First-principles data

Calculations on a Pca2_1 ZrO2 (011) slab in vacuum (12 cation layers) (polar axis c, with 3 H2O taken up on each face and 1 × (H⁺ taken off on the positive face and H⁺ added on the negative face) per 38 Å² cell) with r²SCAN+rVV10 (remark: not checked against measurements; some molecules are loosely bound and turn easily; sensitive to the arrangement of H) yield a difference in vacuum energy level, positively poled face minus negatively poled face of -0.58 eV.
With HSE06 on r²SCAN+rVV10 geometries, we obtain for a Pca2_1 Hf0.5Zr0.5O2 (011) slab in vacuum (8 cation layers) (polar axis c, Hf and Zr in alternate planes, with 2 × (F⁻ added on the positive face and O replaced by F on the negative face) per 37 Å² cell) (remark: not checked against measurements; it may have no barrier to the lower form; only metastable) a difference in vacuum energy level, positively poled face minus negatively poled face of 0.26 eV.